First-principles data

| Formula | Symmetry | Case | Theory | Remark | Result | observed |
|---|---|---|---|---|---|---|
| Sr3CoC3N3 | P6_3/m | (0001) facet, film thickness 10.7 Å | N12-SX | doubtful: it includes the strain energy of another functional's geometry | E_surf 0.64 J/m^2 | - |
| VMo11 | - | (001) film, about 13 Å thick ({110} on the underlying cubic axes) | r2SCAN | - | DOS near EF (about ±0.2 eV) 0.662 states/eV per atom | - |
| SnS2 | R-3m | point defect Ti_Sn (site 1 of 2), 1-in-12 replacement | CAM-B3LYP | - | theoretical max. energy gap near EF 3.999 eV; theoretical electronic gap between occupied and empty levels 3.999 eV | undoped SnS2 (hexagonal, P-3m1): band gap = 2.3 eV |
| rhombohedral Ba2BiTaO6 | - | point defect Cs_Ba, 1-in-8 replacement | PBEsol | doubtful | ΔE_sub 3.51 eV | - |
| Cs2TeO3 | P3 | point defect Sb_Te, 1-in-6 replacement | PET-OMat-S (machine-learned potential) | - | ΔE_sub 0.66 eV | - |
| LiZrRhSn | F-43m | (1 1 0) facet, film thickness 9.0 Å | HISS+SOC | - | theoretical energy band gap 0.27 eV | - |
| AuZn | P2_13 | neutral point defect H_i, supercell size: 32 atoms | r2SCAN | - | DOS near EF (about ±0.4 eV) 0.197 states/eV per atom | - |
| La2Lu4IrTe2 | Amm2 | - | LDA | doubtful: it includes the strain energy of another functional's geometry | ΔEf -0.75 eV atom⁻¹ | - |
| MnFe4CoNi2 | P2/m | neutral point defect Mn_Co, 32-atom simulation cell, with respect to the elemental phases | PBEsol | doubtful | defect formation energy 0.01 eV | - |
| PdNi4S8 | F-43m | (001) surface, 4.7 Å film | WC | - | E_vac − E_VBM 5.32 eV | - |
| Ti2Zr2MoC5 | R3m | neutral point defect Ti_Zr (site 1 of 2), 40-atom simulation cell, with respect to the elemental phases | AM05 | doubtful: it includes the strain energy of another functional's geometry | defect formation energy 0.20 eV | - |
| Yb2CdS4 | I4_1/amd | neutral point defect V_S, 28-atom simulation cell, with respect to the elemental phases | r2SCAN+D4 | doubtful: it includes the strain energy of another functional's geometry | defect formation energy 1.30 eV | - |
| CaTa2Ru3 | P4/mmm | - | r2SCAN | - | C33 216.3 GPa; C44 67.25 GPa; isotropic Poisson ratio (VRH) 0.261; longitudinal wave velocity of the polycrystalline aggregate 4.785 km/s; S-wave velocity of the polycrystalline material 2.722 km/s; Debye temperature from elastic constants 349.3 K | - |
| FeB2 | - | (10-10)-oriented film, ≈10 Å thick, Fe → Mn substitution at the outermost Fe sites | SCAN+rVV10 | doubtful | vacuum work function 4.64 eV | - |
| MgCe2Ni2 | P4/mbm | (100) surface, 11.2 Å film | PBEsol | - | vacuum work function 2.85 eV | - |
| LaRhGa3 | I4mm | (100) surface, 8.6 Å film | HSE06 | - | vacuum work function 3.92 eV | - |
| Ag3Te | Pm-3m | (1 1 1) facet, film thickness 9.8 Å | r2SCAN | - | vacuum work function 4.51 eV | - |
| TaNbVW | F-43m | - | PET-OMat-S (machine-learned potential) | - | ΔEf -0.01 eV atom⁻¹ | - |
| KHfTe2 | R3m | - | HSE06 | - | average volume per atom 31.0 Å3/atom | - |
| V4InC2Sb | P-6m2 | point defect Ta_V (site 2 of 2), 1-in-16 replacement | optB88-vdW | doubtful: it includes the strain energy of another functional's geometry | ΔE_sub -0.09 eV | - |
| GaAl5PAs5 | Pmm2 | neutral As vacancy (site 2 of 5), 24-atom cell, from the pure elements | PET-OMAD-S+D3(BJ) (machine-learned potential) | - | defect formation energy 3.10 eV | - |
| BaPdInSn2 | - | (100)-oriented film, thickness: approx. 10 Å, indexing: ordered cell, substitution: Ga for outermost In | HSE06 | - | theoretical energy band gap 0.00 eV | - |
| SrLaRu2Si2 | P4mm | neutral point defect Ru_La, supercell size: 24 atoms | r2SCAN | - | DOS near EF (about ±0.4 eV) 0.681 states/eV per atom | - |
| K3Ba6BiSb2O3 | C2/m | - | LDA | doubtful: it includes the strain energy of another functional's geometry | ΔEf -1.76 eV atom⁻¹ | - |